Relaxed structures from a DFT study of interstitial Cu at the In core of the 30° Shockley partial in InP (F-43m)

They can include metastable forms and reference structures, such as a clean host or a free molecule. Learned potentials proposed many of the starting structures, and made any amorphous part.

The defect in the dipole's cell (CuIn288P288), relaxed in r2SCAN:
577
Lattice="22.3452 -20.4671 0.9988 21.172 20.4671 -0.9253 0 0 16.707" pbc="T T T"
P 13.006 9.791 -0.403
In 27.542 7.225 -0.267
P 27.512 9.778 -0.261
In 15.435 10.628 -0.275
In 29.905 10.651 -0.341
P 17.895 6.387 -0.229
P 25.14 6.375 -0.202
In 20.313 7.226 -0.196
P 20.286 9.781 -0.208
In 22.698 10.628 -0.206
P 15.469 13.191 -0.249
P 22.7 13.184 -0.163
In 17.894 14.038 -0.172
In 25.105 14.035 -0.199
P 17.97 16.597 -0.078
P 25.132 16.59 -0.113
In 20.393 17.468 -0.055
In 15.856 0.442 0.034
In 22.932 0.413 0.019
P 13.519 -0.479 0.141
In 27.991 -2.984 0.233
In 13.548 -3.033 0.295
P 30.528 -7.228 0.393
P 32.975 -3.744 0.376
In 11.177 -6.563 0.487
In 32.949 -6.328 0.487
P 11.226 -4.049 0.497
P 8.736 -7.278 0.622
In 6.346 -3 0.741
In 35.416 -2.941 0.847
P 6.393 -0.439 0.875
In 4.06 0.472 0.996
P 42.966 -0.441 1.1
In 40.575 0.425 1.162
P 4.406 3.006 1.247
P 35.637 -0.402 1.272
In 6.86 3.834 1.307
P 6.921 6.392 1.421
In 35.938 3.896 1.516
P 9.974 -0.635 1.638
P 35.971 6.443 1.556
In 9.36 7.207 1.618
P 11.892 2.924 1.718
P 33.521 3.155 1.682
In 31.139 7.299 1.694
P 31.129 9.841 1.73
In 11.795 10.673 1.667
In 14.302 3.826 1.844
P 14.244 6.383 1.763
P 28.757 6.396 1.817
In 16.669 7.227 1.85
P 16.655 9.786 1.824
In 26.31 10.628 1.836
P 26.417 2.97 1.946
In 28.804 3.841 1.857
P 21.524 6.376 1.9
In 23.932 7.225 1.887
P 23.904 9.78 1.88
In 19.075 10.631 1.879
P 19.094 13.189 1.92
P 26.305 13.183 1.875
In 21.508 14.043 1.935
P 31.26 -0.458 1.955
P 19.184 2.975 1.952
In 21.595 3.822 1.965
P 21.568 16.601 2.03
In 23.979 17.468 2.002
P 24.166 -0.444 2.105
In 12.244 0.413 2.144
In 19.342 0.426 2.131
In 26.56 0.417 2.056
P 16.944 -0.428 2.184
In 33.498 0.675 2.186
P 19.527 -17.483 2.303
In 21.936 -16.618 2.253
P 22.004 -14.061 2.337
In 24.422 -13.21 2.342
In 21.995 -6.393 2.34
P 21.928 -3.838 2.263
In 17.101 -2.98 2.299
In 24.34 -2.995 2.27
In 17.205 -13.188 2.397
P 24.444 -10.651 2.373
P 17.202 -10.637 2.426
In 19.611 -9.792 2.376
In 26.866 -9.808 2.417
P 19.583 -7.238 2.358
P 26.856 -7.247 2.386
In 14.753 -6.403 2.448
P 14.708 -3.848 2.409
P 29.231 -3.837 2.356
In 31.651 -2.961 2.399
In 29.278 -6.399 2.461
In 9.963 -3.098 2.481
P 31.727 -10.682 2.562
In 12.375 -9.816 2.568
P 12.357 -7.268 2.611
P 34.164 -7.215 2.604
In 7.53 -6.428 2.716
In 36.602 -6.405 2.827
P 7.559 -3.88 2.778
In 7.825 0.432 2.807
P 36.664 -3.842 2.916
In 39.113 -3.015 3.017
P 2.975 -0.439 3.103
P 39.384 -0.465 3.233
In 0.588 0.436 3.162
In 37.002 0.367 3.341
P 8.135 2.932 3.378
P 37.088 2.951 3.574
In 10.593 3.726 3.747
P 10.584 6.311 3.728
In 34.776 7.27 3.661
In 32.346 4.001 3.784
P 32.342 6.523 3.786
In 13.001 7.213 3.834
P 13.007 9.788 3.773
In 29.919 10.672 3.826
P 30.015 2.981 3.936
P 17.888 6.374 3.95
In 27.549 7.239 3.909
P 27.524 9.793 3.916
In 15.432 10.635 3.902
P 15.457 13.2 3.93
P 15.526 2.971 3.97
In 17.952 3.817 4.025
In 25.215 3.827 4.031
P 25.149 6.381 3.974
In 20.306 7.222 3.984
P 20.287 9.78 3.968
In 22.7 10.633 3.973
P 22.716 13.192 4.013
In 17.884 14.038 4.01
In 25.124 14.052 3.978
In 30.094 0.412 4.052
P 22.817 2.97 4.061
P 17.947 16.597 4.114
P 25.192 16.613 4.062
In 20.368 17.463 4.127
P 27.723 -0.453 4.182
P 20.576 -0.439 4.205
In 15.657 0.426 4.235
In 22.965 0.419 4.182
P 23.13 -17.474 4.338
In 25.552 -16.611 4.342
In 20.717 -2.991 4.346
In 18.315 -16.628 4.399
P 25.628 -14.053 4.435
In 20.796 -13.209 4.431
P 23.207 -7.243 4.436
In 18.377 -6.395 4.45
P 18.316 -3.842 4.38
P 25.566 -3.846 4.379
In 27.984 -2.997 4.418
P 13.22 -0.434 4.369
P 18.385 -14.067 4.474
In 28.054 -13.208 4.501
P 20.811 -10.65 4.463
P 28.091 -10.644 4.517
In 16.003 -9.798 4.527
In 23.227 -9.802 4.457
P 15.975 -7.249 4.52
In 25.627 -6.404 4.463
In 13.476 -2.983 4.475
P 13.602 -10.657 4.623
In 30.519 -9.796 4.631
P 30.534 -7.219 4.569
P 32.992 -3.719 4.555
In 11.114 -6.353 4.671
In 32.954 -6.314 4.663
P 11.059 -3.764 4.69
P 8.73 -7.247 4.795
In 6.434 -2.995 4.909
In 35.471 -2.987 5.022
P 6.738 -0.437 5
In 33.666 0.602 4.965
In 4.294 0.43 5.137
P 42.884 -0.444 5.292
In 40.497 0.427 5.372
P 4.444 2.984 5.413
P 35.877 -0.486 5.483
In 6.884 3.818 5.463
P 6.933 6.381 5.584
In 35.977 3.862 5.705
P 35.962 6.416 5.74
In 9.365 7.206 5.785
In 11.795 10.671 5.84
P 11.841 2.887 5.925
P 33.521 3.137 5.876
P 14.23 6.36 5.944
In 31.118 7.325 5.871
P 31.124 9.86 5.907
In 14.272 3.795 6.033
In 28.817 3.833 6.022
P 28.754 6.389 5.994
In 16.656 7.216 6.025
P 16.65 9.778 5.997
In 26.308 10.622 6.013
P 31.427 -0.402 6.144
P 19.191 2.975 6.125
P 26.423 2.976 6.128
In 21.601 3.822 6.14
P 21.526 6.376 6.076
In 23.935 7.223 6.063
P 23.902 9.777 6.057
In 19.071 10.625 6.054
P 19.096 13.184 6.092
P 26.299 13.175 6.058
In 21.51 14.043 6.106
In 26.517 0.425 6.243
P 21.576 16.602 6.194
In 23.986 17.478 6.159
P 16.965 -0.436 6.281
P 24.138 -0.449 6.295
In 19.358 0.426 6.267
In 21.924 -16.615 6.43
P 21.922 -3.842 6.449
In 24.332 -3 6.45
P 19.51 -17.482 6.476
P 21.999 -14.057 6.513
In 24.415 -13.199 6.52
P 24.446 -10.64 6.548
P 19.578 -7.242 6.543
In 21.99 -6.398 6.521
P 14.709 -3.855 6.535
P 29.271 -3.803 6.534
In 17.1 -2.987 6.455
In 17.199 -13.2 6.574
P 17.197 -10.645 6.612
In 19.608 -9.798 6.556
In 26.87 -9.796 6.597
P 26.869 -7.233 6.562
In 14.759 -6.408 6.605
In 29.294 -6.377 6.638
In 31.715 -2.957 6.62
In 12.1 0.403 6.564
P 31.728 -10.684 6.736
In 12.376 -9.816 6.7
P 12.359 -7.271 6.698
P 34.162 -7.218 6.779
Cu 32.028 1.674 6.824
In 7.525 -6.445 6.906
In 9.926 -3.096 6.918
In 36.598 -6.409 7.02
P 7.528 -3.9 7
P 36.651 -3.848 7.134
In 39.093 -3 7.209
P 3.006 -0.427 7.191
In 7.681 0.45 7.232
In 0.612 0.436 7.279
P 39.314 -0.446 7.463
In 36.929 0.447 7.62
P 8.09 2.968 7.58
P 9.931 -0.626 7.746
P 37.107 2.999 7.788
In 34.79 7.309 7.841
In 10.561 3.745 7.941
P 10.574 6.325 7.907
P 13.006 9.79 7.948
P 32.345 6.578 7.965
In 12.996 7.216 8.01
In 29.903 10.652 8.012
P 15.556 2.976 8.142
P 30.068 2.955 8.084
In 32.398 4.084 8.052
P 17.895 6.388 8.125
In 27.546 7.221 8.093
P 20.285 9.782 8.146
P 27.513 9.774 8.095
In 15.435 10.628 8.079
In 22.697 10.629 8.149
P 15.469 13.191 8.107
P 22.813 2.967 8.241
In 17.967 3.836 8.196
In 25.215 3.821 8.215
P 25.143 6.374 8.153
In 20.312 7.227 8.159
P 22.7 13.184 8.191
In 17.894 14.039 8.182
In 25.105 14.036 8.155
P 25.132 16.591 8.241
P 27.703 -0.467 8.338
In 30.078 0.344 8.279
P 17.969 16.597 8.279
In 20.393 17.468 8.299
P 20.532 -0.433 8.391
In 15.857 0.443 8.387
In 22.933 0.415 8.373
P 23.136 -17.475 8.502
In 25.56 -16.614 8.5
In 20.7 -2.984 8.523
P 13.52 -0.479 8.494
In 18.341 -16.616 8.586
P 25.63 -14.057 8.6
In 20.8 -13.206 8.61
P 20.816 -10.649 8.64
In 23.23 -9.802 8.636
P 23.21 -7.245 8.612
In 18.366 -6.386 8.628
In 25.628 -6.407 8.639
P 18.294 -3.831 8.559
P 25.564 -3.85 8.553
In 13.548 -3.032 8.648
In 27.983 -3.014 8.595
P 18.389 -14.059 8.654
In 28.06 -13.223 8.667
P 28.09 -10.656 8.691
In 15.994 -9.783 8.704
P 15.957 -7.231 8.7
P 30.528 -7.228 8.747
P 13.581 -10.61 8.799
In 30.517 -9.805 8.805
In 11.177 -6.562 8.839
In 32.952 -6.342 8.846
P 11.226 -4.048 8.85
P 32.991 -3.754 8.759
P 8.736 -7.276 8.974
In 6.347 -3.002 9.094
In 35.433 -2.932 9.213
P 6.394 -0.44 9.228
In 4.061 0.471 9.349
P 42.965 -0.441 9.455
In 40.573 0.422 9.523
P 35.617 -0.395 9.637
P 4.406 3.005 9.6
In 6.859 3.834 9.66
P 6.921 6.391 9.774
In 35.945 3.9 9.895
P 35.972 6.447 9.916
P 9.974 -0.636 9.991
In 9.36 7.205 9.971
In 11.796 10.666 10.021
P 11.891 2.923 10.071
P 33.536 3.145 10.068
P 14.243 6.383 10.116
In 31.126 7.327 10.088
P 31.126 9.862 10.092
In 14.301 3.826 10.197
In 28.856 3.802 10.228
P 28.768 6.367 10.165
In 16.668 7.227 10.203
In 23.933 7.225 10.242
P 16.654 9.785 10.177
P 23.904 9.78 10.234
In 19.074 10.631 10.233
In 26.31 10.628 10.191
P 26.306 13.183 10.228
P 19.184 2.976 10.305
P 26.447 2.968 10.295
In 21.595 3.822 10.319
P 21.524 6.376 10.254
P 19.094 13.189 10.274
In 21.508 14.044 10.289
P 31.271 -0.475 10.353
In 26.548 0.415 10.441
P 21.569 16.601 10.384
In 23.98 17.469 10.355
P 16.945 -0.427 10.537
P 24.159 -0.447 10.464
In 12.244 0.413 10.497
In 19.343 0.427 10.485
In 21.94 -16.619 10.605
P 21.924 -3.84 10.616
In 24.336 -2.998 10.627
P 19.532 -17.485 10.655
P 22.004 -14.062 10.689
In 24.421 -13.212 10.695
P 24.443 -10.653 10.726
In 19.612 -9.792 10.73
P 26.853 -7.251 10.74
P 19.582 -7.237 10.712
In 21.994 -6.394 10.694
P 29.227 -3.847 10.717
In 17.102 -2.979 10.652
In 33.507 0.665 10.677
In 17.208 -13.187 10.754
P 17.203 -10.635 10.781
In 26.864 -9.812 10.771
In 14.754 -6.4 10.802
In 29.276 -6.407 10.818
P 14.709 -3.846 10.762
In 9.963 -3.099 10.834
In 31.649 -2.978 10.776
P 31.727 -10.684 10.915
In 12.378 -9.809 10.924
P 12.357 -7.262 10.964
P 34.167 -7.223 10.961
In 7.531 -6.43 11.071
P 7.559 -3.881 11.132
In 36.602 -6.404 11.184
In 7.825 0.432 11.16
P 36.666 -3.843 11.28
In 39.114 -3.012 11.374
P 2.976 -0.439 11.457
In 0.589 0.435 11.516
P 39.372 -0.461 11.591
In 36.985 0.374 11.704
P 8.134 2.931 11.732
P 37.108 2.957 11.938
In 34.776 7.28 12.022
In 10.592 3.725 12.101
P 10.584 6.311 12.081
P 13.007 9.786 12.128
In 32.383 3.998 12.184
P 32.346 6.524 12.153
In 13.001 7.211 12.188
In 29.917 10.676 12.193
P 15.526 2.971 12.323
P 30.048 2.959 12.314
P 17.887 6.374 12.303
P 25.151 6.378 12.324
In 20.305 7.222 12.337
In 27.555 7.229 12.258
P 20.287 9.78 12.321
P 27.526 9.786 12.266
In 15.432 10.634 12.256
In 22.699 10.633 12.326
P 15.458 13.198 12.284
In 25.125 14.052 12.331
P 22.822 2.97 12.41
In 17.951 3.817 12.378
In 25.223 3.824 12.378
P 22.716 13.192 12.366
In 17.884 14.039 12.364
P 25.192 16.613 12.415
P 27.727 -0.456 12.549
In 22.964 0.419 12.544
In 30.115 0.38 12.472
P 17.949 16.597 12.468
In 20.37 17.463 12.481
P 20.575 -0.439 12.561
In 15.657 0.426 12.588
P 23.131 -17.474 12.692
In 25.552 -16.612 12.696
P 18.316 -3.84 12.734
P 25.559 -3.85 12.733
In 20.717 -2.99 12.7
P 13.22 -0.434 12.722
In 18.327 -16.626 12.754
P 18.391 -14.064 12.829
P 25.627 -14.055 12.788
In 20.8 -13.208 12.784
P 20.812 -10.649 12.817
In 23.227 -9.802 12.811
P 23.206 -7.244 12.79
In 18.378 -6.393 12.804
In 25.625 -6.407 12.817
In 13.476 -2.983 12.829
In 27.975 -3.001 12.778
In 28.054 -13.21 12.855
P 28.09 -10.647 12.871
In 16.005 -9.794 12.881
P 15.975 -7.245 12.873
P 30.532 -7.225 12.924
P 32.993 -3.739 12.911
P 13.603 -10.648 12.978
In 30.519 -9.801 12.984
In 11.114 -6.353 13.026
In 32.953 -6.324 13.019
P 11.058 -3.764 13.044
P 8.729 -7.244 13.153
In 6.434 -2.995 13.262
In 35.461 -2.973 13.376
P 6.739 -0.437 13.353
In 4.295 0.43 13.491
In 33.59 0.658 13.482
P 42.885 -0.444 13.645
In 40.498 0.428 13.723
P 35.833 -0.469 13.831
P 4.444 2.984 13.767
In 6.884 3.818 13.817
P 6.932 6.38 13.938
In 35.96 3.902 14.037
P 35.98 6.448 14.095
In 9.365 7.205 14.14
P 33.574 3.104 14.227
In 11.795 10.67 14.195
P 11.841 2.887 14.278
P 14.23 6.36 14.299
P 28.756 6.392 14.345
In 31.133 7.311 14.254
P 31.126 9.85 14.266
In 14.272 3.795 14.387
In 28.807 3.836 14.369
P 21.527 6.375 14.427
In 16.656 7.215 14.379
In 23.935 7.221 14.413
P 16.65 9.777 14.35
P 23.902 9.776 14.409
In 19.072 10.624 14.408
In 26.309 10.62 14.363
P 19.097 13.183 14.445
P 26.299 13.173 14.41
P 31.473 -0.387 14.534
P 19.192 2.975 14.477
P 26.416 2.969 14.475
In 21.602 3.821 14.489
In 21.511 14.043 14.459
P 21.577 16.601 14.548
In 23.986 17.478 14.513
P 16.964 -0.437 14.635
In 19.356 0.425 14.621
In 26.529 0.416 14.62
P 24.143 -0.448 14.652
P 19.516 -17.481 14.832
In 21.927 -16.615 14.785
P 21.922 -3.84 14.803
In 17.1 -2.987 14.809
In 24.333 -2.998 14.807
P 22.001 -14.057 14.867
In 17.211 -13.185 14.929
In 24.416 -13.199 14.874
P 24.445 -10.642 14.902
In 19.613 -9.791 14.911
P 19.581 -7.237 14.897
P 26.865 -7.237 14.916
In 21.992 -6.395 14.875
P 14.709 -3.856 14.889
P 29.258 -3.817 14.885
In 31.679 -2.914 14.931
In 12.099 0.402 14.918
P 17.204 -10.633 14.966
In 26.869 -9.799 14.951
In 14.758 -6.408 14.96
In 29.289 -6.383 14.992
P 31.728 -10.685 15.09
In 12.374 -9.817 15.058
P 12.359 -7.271 15.053
P 34.162 -7.221 15.135
In 7.524 -6.442 15.263
In 9.926 -3.096 15.273
In 36.597 -6.407 15.371
P 7.527 -3.898 15.355
P 36.65 -3.847 15.481
P 3.007 -0.427 15.544
In 39.091 -2.998 15.561
In 0.613 0.436 15.631
In 7.682 0.45 15.586
P 39.313 -0.444 15.812
In 36.928 0.455 15.943
P 8.09 2.969 15.934
P 9.931 -0.626 16.1
P 37.105 3.008 16.118
In 34.763 7.289 16.192
In 10.562 3.746 16.295
In 32.354 3.921 16.297
P 10.575 6.325 16.261
P 32.352 6.469 16.311
In 12.996 7.217 16.364
In 30.16 0.457 16.544
P 15.557 2.975 16.496
P 29.995 3.004 16.467
In 17.969 3.836 16.549
P 22.807 2.966 16.592
In 25.208 3.821 16.56
P 20.53 -0.434 16.745
P 27.777 -0.437 16.69
P 23.137 -17.475 16.858
In 18.337 -16.616 16.937
In 25.56 -16.613 16.855
P 18.293 -3.833 16.913
P 25.574 -3.84 16.906
In 20.699 -2.985 16.878
P 18.394 -14.057 17.007
P 25.631 -14.056 16.954
In 20.803 -13.204 16.964
In 28.061 -13.222 17.022
P 28.091 -10.656 17.045
P 20.819 -10.646 16.994
In 23.233 -9.798 16.99
P 23.215 -7.241 16.966
In 18.363 -6.389 16.982
In 25.633 -6.397 16.992
In 15.987 -9.791 17.058
P 15.955 -7.236 17.054
P 13.575 -10.624 17.154
In 30.517 -9.804 17.159
